Co substituted on the Sc site at the Al3Sc (L1₂) Σ3 (112)[1-10] symmetric tilt boundary, solute concentration per unit boundary area: 0.61 nm⁻² | r2SCAN | shortest Co-Al distance: 2.42 Å | expansion normal to the boundary, relative to the clean one: -0.09 Å
Al1 Co1 [Pm-3m], under [111] uniaxial compressive stress | r2SCAN (remark: past the first instability in r2SCAN) | shortest Co-Al distance (among the unstrained crystal's neighbours, at the highest stress): 1.71 Å | longest Co-Al distance (among the unstrained crystal's neighbours, at the highest stress): 2.53 Å | shortest Co-Co distance (among the unstrained crystal's neighbours, at the highest stress): 2.72 Å | longest Co-Co distance (among the unstrained crystal's neighbours, at the highest stress): 2.72 Å | shortest Al-Al distance (among the unstrained crystal's neighbours, at the highest stress): 2.72 Å | longest Al-Al distance (among the unstrained crystal's neighbours, at the highest stress): 2.72 Å